DFT results

We ran DD-r2SCANH on SrMg₂O₃ in Immm and found that its theoretical smallest direct gap is 6.633 eV. When Cs2TiBr4Cl2 in I4/mmm is calculated with DFT-r2SCAN, the formation energy is -1.97 eV per atom. When Lu₃TlC in Pm3̄m is calculated with PET-OMAD-S (machine-learned potential), the shear modulus (Hill average) is 65.30 GPa, the Young's modulus (Hill average) is 156.7 GPa, the elastic constant C11 is 189.6 GPa, the elastic constant C12 is 35.80 GPa, the elastic constant C44 is 58.53 GPa and the Poisson's ratio (Hill average) is 0.200. We ran DFT (LDA) on RbGaPH in P6₃mc (at the lattice parameters of RbAlPH) and found that its theoretical smallest direct gap is 1.432 eV.